First-principles data

trigonal Hf2ZrSe6 (P-3m1), neutral V_Zr, 36-atom host supercell by DFT (PBE) (remark: doubtful) → net μ_spin per cell 0.223 Bohr magnetons, max. atomic spin moment ms 0.048 Bohr magnetons